DFT results

BaPd (Cmcm)
functional: r2SCAN
calculated band gap: 0.0 eV

triclinic Se8S (P1, #1)
functional: HSE06
calculated band gap: 2.0 eV